Calculated properties

orthorhombic Ga₂AlPAs₂ (Imm2) by r2SCAN (remark: doubtful) → electron band mass 0.36 m_0